Ca<sub>2</sub>MgN<sub>2</sub> [C2/m], ε<sub>biax</sub> = +1% in the (001) plane, all other strains zero
functional: AM05
energy relative to the unstrained cell: 1.695 meV/atom
mean in-plane stress, positive in tension: 1.657 GPa

Ga<sub>3</sub>P<sub>2</sub>Sb [I-4m2], ε<sub>biax</sub> = +0.8% in the (001) plane
functional: PET-OMat-S (machine-learned potential)
energy relative to the unstrained cell: 0.934 meV/atom
mean in-plane stress, positive in tension: 0.776 GPa

Ti3Mo2Si2C7 [R3m], -2.25% biaxial strain in the (0001) plane
functional: hybrid DFT (HSE06)
energy relative to the unstrained cell: 15.85 meV/atom
mean in-plane stress, positive in tension: -9.875 GPa

rock-salt GaN [Fm-3m], uniaxial strain ε = -1% along [001]
functional: PET-MAD-S 1.6 (machine-learned potential)
energy relative to the unstrained cell: 0.708 meV/atom
uniaxial stress, positive in tension: -2.424 GPa

Sn<sub>2</sub>AsS [R-3m], uniaxial strain ε = -3.6% along [11-20]
functional: DFT-PBEsol
remark: doubtful
energy relative to the unstrained cell: 4.396 meV/atom

beta-HfMo2O8 [C2/c], +2% biaxial strain in the (001) plane
functional: PET-OMAD-S (machine-learned potential)
energy relative to the unstrained cell: 5.732 meV/atom
mean in-plane stress, positive in tension: 3.442 GPa

LaLiSTe [R-3m], ε<sub>biax</sub> = +0.75% in the (10-10) plane
functional: r2SCAN+SOC
energy relative to the unstrained cell: 0.645 meV/atom
mean in-plane stress, positive in tension: 0.490 GPa

Sr2Au2ZnSi5 [Amm2], +1% uniaxial strain along [100], other dimensions held
functional: MACE-MPA-0 (machine-learned potential)
energy relative to the unstrained cell: 0.563 meV/atom
uniaxial stress, positive in tension: 0.894 GPa